With r2SCAN on HSE06 geometries, we obtain for a Mo-for-In substitution (Mo_In) in bixbyite indium oxide (Q = +1, S = 1, In site, CN 6, avg. d(In–O) = 2.19 Å, ~C2) a total net spin on indium atoms of 0.08 electrons, a total net spin on molybdenum atoms of 1.58 electrons and a total net spin on oxygen atoms of 0.34 electrons.